Calculated properties

When an H interstitial defect near the Al₂SiO₅–GaN(0001) interface (3.3 Å into amorphous Al₂SiO₅ from interface 2, N face (000-1) of GaN against Al₂SiO₅, bonded to 1 O at charge +1 and to 2 Al at charge -1) is calculated with r2SCAN (remark: one site in one model; shallow levels aren't counted; includes a wider rearrangement of the stack), the lowest-energy charge state with the Fermi level at the GaN valence band edge is 1 e and the charge state with the lowest formation energy for EF at the CBM of GaN is -1 e.

We ran HISS on near-interfacial nitrogen vacancy in the Si₃N₄/GaN(1-100) system (1.6 Å from the interface 2 plane, in GaN, coordinated to 4 Ga) (remark: one site in one model; shallow levels aren't counted) and found that its lowest-energy charge state with the Fermi level at the GaN valence band edge is 3 e and its charge state with the lowest formation energy for EF at the CBM of GaN is -1 e.

When a Ga-site vacancy with 3 H atoms added, near the interface of Al₂O₃ on (0001) GaN (0.8 Å from the Al₂O₃/Ga-face GaN(0001) interface (interface 1), on the GaN side) is calculated with HSE06 (remark: one site in one model; shallow levels aren't counted; the defect moves or rebonds away from this site; includes a wider rearrangement of the stack; its depth differs with its charge), the lowest-energy charge state with the Fermi level at the GaN valence band edge is 6 e and the charge state with the lowest formation energy for EF at the CBM of GaN is 0.00 e.